1. Si on C's site near the interface of nitrided SiO2 on the polar faces of 4H-SiC, 0.4 Å into the 4H-SiC from interface 2, the C face, (000-1), of 4H-SiC against nitrided SiO2, at a site bonded to 1 O + 3 Si: HSE06 (remark: one site in one model; one charge is only metastable; a charge may be bound only by the small cell; this method missed its lab check) transition level above valence band of 4H-SiC (0/-1) 3.65 eV, transition level below conduction band of 4H-SiC (0/-1) -0.51 eV, transition level above valence band of amorphous SiO2 (0/-1) 5.92 eV, transition level below conduction band of amorphous SiO2 (0/-1) 1.55 eV, transition level above valence band of 4H-SiC (-1/-2) 3.98 eV, transition level below conduction band of 4H-SiC (-1/-2) -0.85 eV